| Formula | Space group | Case | Functional | Remark | Result |
|---|---|---|---|---|---|
| CsMg<sub>2</sub>I<sub>5</sub> | C2 | - | DFT-PBEsol | without LO-TO splitting | top zone-centre optical mode 296 cm⁻¹ |
| CaNb<sub>2</sub>Se<sub>6</sub> | C2/m | - | DFT (r2SCAN) | - | compression modulus 39 GPa |
| Mg2TeCl2 | P-3m1 | - | HSE06+D3(BJ) | - | effective mass of electrons 0.38 m0 |
| AgCu<sub>2</sub>Sn<sub>4</sub> | R-3m | - | PET-OMat-S (machine-learned potential) | - | cell volume per atom 22 Å3/atom |
| Ca<sub>2</sub>LiPt<sub>4</sub>Ge<sub>3</sub> | P-4m2 | - | MS-B86bl | - | cell volume per atom 18 Å3/atom |
| ordered Mg<sub>0.2</sub>Hg<sub>0.4</sub>Zn<sub>0.4</sub>Te | R3m | R3m order with 21% unlike pairs | DFT-PBEsol | - | cell volume per atom 32 Å3/atom |
| Pd2Ni3GeSi3 | Amm2 | - | DFT (r2SCAN) | - | cell volume per atom 13 Å3/atom |
| BaBi<sub>2</sub>O<sub>6</sub> | C2/c | - | DFT (r2SCAN) | - | ΔE<sub>f</sub> -1.5 eV per atom |